Computed values

Ba2Zn5Ge (Cmcm) by r2SCAN -> DOS(E_F) 0.57 per eV per atom
Mn₂AsO₆ (#150) by r2SCAN+U -> DOS(E_F) 0.052 per eV per atom
Mg3ZrZn4 (P4/mmm) by r2SCAN -> DOS(E_F) 0.31 per eV per atom
Ba₆Zn₂P (#14) by r2SCAN -> DOS(E_F) 0.69 per eV per atom
La₄CoSb (#11) by r2SCAN -> DOS(E_F) 0.66 per eV per atom
Pd8AgBi2 (C2/m) by r2SCAN -> DOS(E_F) 0.39 per eV per atom
Ag₈SeS₂ (#12) by r2SCAN -> DOS(E_F) 0.14 per eV per atom
Y₈C₃OS₄ (#166) by r2SCAN -> DOS(E_F) 0.21 per eV per atom
V₂WCr (#71) by r2SCAN -> DOS(E_F) 0.97 per eV per atom
Ca7Mg3 (C2/m) by r2SCAN -> DOS(E_F) 1.15 per eV per atom
Sc8MgHf2 (C2/m) by r2SCAN -> DOS(E_F) 1.03 per eV per atom
VFe₄ (#87) by r2SCAN -> DOS(E_F) 0.43 per eV per atom
ScMnFeB₂ (#119) by r2SCAN -> DOS(E_F) 0.39 per eV per atom
Mg₄Ir₂In₅ (#10) by r2SCAN -> DOS(E_F) 0.38 per eV per atom
La₃Ag₂In (#164) by r2SCAN -> DOS(E_F) 0.81 per eV per atom
NiIrSn₂ (#164) by r2SCAN -> DOS(E_F) 0.43 per eV per atom
Sr₆Si₅N₂ (#59) by r2SCAN -> DOS(E_F) 0.13 per eV per atom
Mg₂ZrPd₉ (#123) by r2SCAN -> DOS(E_F) 0.82 per eV per atom
Hf₄GaSb (#124) by r2SCAN -> DOS(E_F) 0.39 per eV per atom
Y₂ScAl₆ (#191) by r2SCAN -> DOS(E_F) 0.38 per eV per atom
Nb₁₂ZnAl₃ (#47) by r2SCAN -> DOS(E_F) 1.27 per eV per atom
ScRh₂Ge (#63) by r2SCAN -> DOS(E_F) 0.45 per eV per atom
Sr₂RhIr₃Ge₄ (#115) by r2SCAN -> DOS(E_F) 0.44 per eV per atom
Mg₂PdGa₃ (#25) by r2SCAN -> DOS(E_F) 0.30 per eV per atom
Hf3Pd2CuAl3 (P-62m) by r2SCAN -> DOS(E_F) 0.40 per eV per atom
Ca₂AgGa₂ (#127) by r2SCAN -> DOS(E_F) 0.43 per eV per atom
Ta₃SiN (#63) by r2SCAN -> DOS(E_F) 0.33 per eV per atom
Zr₃As₂P (#164) by r2SCAN -> DOS(E_F) 0.49 per eV per atom
D022 VNi3 (I4/mmm) by r2SCAN -> DOS(E_F) 0.55 per eV per atom
Fe3Ni3Rh2 (Pmmm) by r2SCAN -> DOS(E_F) 0.65 per eV per atom
Ca3YIn2 (Pmc21) by r2SCAN -> DOS(E_F) 0.75 per eV per atom
Sr2Ir4InGe3 (P-4m2) by r2SCAN -> DOS(E_F) 0.40 per eV per atom